Calculated properties

Q: What does PBEsol+DMFT give for Pd3PtNi6 in Pm (Pm order with 18% unlike pairs)?
A: The largest instantaneous d-electron local moment is 1.061 Bohr magnetons.